First-principles data

Compound; Symmetry; System; Method; Density of states within about 0.4 eV of the Fermi energy [states/eV per atom]
CoNi2Al3; P-3m1; Au on the Ni site, dopant: Au, 16.7%; PBEsol; 0.572
Ni2Al5; C2/m; -; PBEsol; 0.344